r2SCAN gives Zr5CN4 [No. 166] a mean Bader charge (Zr) of 2.00 e, a mean Bader charge (C) of -2.16 e and a mean Bader charge (N) of -1.96 e.
r2SCAN+U predicts that CsRb2CrF6 [P-1] has an electron density of states mass of 5.1 m_e, an effective density of conduction states at 300 K of 2.9e+20 per cm³, a distance to the next conduction band of its spin of 0.00 eV, a distance to the conduction bottom of the other spin of 0.62 eV, a hole density of states mass of 26 m_e and an effective density of valence states at 300 K of 3.3e+21 per cm³.